| Crystal | Symmetry | Case | Theory | Remark | Result |
|---|---|---|---|---|---|
| α-cristobalite SiO2(101) with a trimethylsiloxy grafting density of 2.4 nm⁻² and 2.4 OH groups per nm² | - | band of the rock of CH3 bonded to Si (mixed with the antisymmetric Si-C stretch of CH3 bonded to Si; skeletal bend at Si bonded to three C and O; the 2nd highest in wavenumber of 3 such; 8 modes per cell), 1.6 nm² cell | r2SCAN+rVV10 | such values missed their lab check in r2SCAN+rVV10; one of several forms of this termination | harmonic wavenumber (intensity-weighted mean) 765 cm-1; harmonic wavenumber with D in place of H 624 cm-1 |
| dimerized Si(100) slab (2×1 reconstruction, one terminal H per dimer atom) | - | band of the Si-Si stretch of Si bonded to C, two O and Si (mixed with the motion of the slab's own bonds; one mode per cell) at the reacting site after the step Si-H* + Si(nPr)(OMe)3 → Si-Si(nPr)(OMe)2* + MeOH, 1.2 nm² cell | r2SCAN+rVV10 | the product may have lower forms | harmonic wavenumber 485 cm-1; harmonic wavenumber with D in place of H 456 cm-1 |
| amorphous Si3N4 with 4.3 NH2 and 4.3 NH per nm² | - | band of the symmetric N-H stretch of weakly hydrogen-bonded NH2 bonded to Si (one mode per cell), 1.2 nm² cell | DFT (PBEsol) | such values missed their lab check in r2SCAN+rVV10; one small patch, and a learned potential made the glass | harmonic wavenumber 3313 cm-1 |
| monoclinic HfO2 | P21/c | C on O's site next to Si on Hf's site, charge -2, at a 4-fold site of O, C1 symmetry, local vibrational mode: the 2nd highest of 2, shared by the defect's Si and C | RPBE at r2SCAN's lattice | its lab check passed, but had no case like this; may lie within the host's longitudinal optical band | harmonic wavenumber 856 cm-1 |